First-principles data

transition-state theory on r2SCAN+rVV10 run on amorphous SiO2 with 4.1 OH/nm², tricarbonyl(trimethylenemethane)ruthenium adsorbed on a full inhibitor layer of CF3COOH (bound by CF3COOH + OH* → C2O2F3* + H2O; 3.4 per nm²), less one molecule per cell,, supercell area 1.45 nm², p_gas = 10 Pa (remark: not checked against measurements; one patch of a glass that a learned potential made; the slab has a lower form; with estimated vibrations) finished: common logarithm of the fraction of sites occupied by the intact molecule at equilibrium at 250 °C, disregarding reactions = -8.2